{"compound": "RhGa2ScO6", "space_group": "P-1", "method": "r²SCAN", "volume [Å³/atom]": 11}
{"compound": "AcLaO2Te", "space_group": "P3m1", "method": "r2SCAN+rVV10", "magnetic moment [μB/atom]": 0.0}
{"compound": "GaBaSiH", "space_group": "R3m", "method": "HSE06+D3", "computed band gap [eV]": 1.1}
{"compound": "Sc2Y2Te2Se3S2", "space_group": "P-1", "method": "r2SCANh", "computed least direct gap [eV]": 0.66, "density [g/cm³]": 4.77, "energy above competing phases [meV/atom]": 81}
{"compound": "LaGeSbO6", "space_group": "P312", "system": "(2-1-12) face", "method": "r²SCAN", "surface energy [J/m2]": 1.1}
{"compound": "CuB6TeSe", "space_group": "Aea2", "method": "r²SCAN", "computed least direct gap [eV]": 0.95}
{"compound": "silicon monotelluride (SiTe)", "space_group": "R3m", "method": "r2SCAN+rVV10", "computed band gap [eV]": 0.0, "expt.": "SiTe (amorphous): optical gap = 1.24 eV (mobility edge to mobility edge transition, pump-probe reflectivity)"}
{"compound": "cubic Hf3N4", "space_group": "I-43d", "method": "r²SCAN", "formation energy [eV/atom]": -1.8}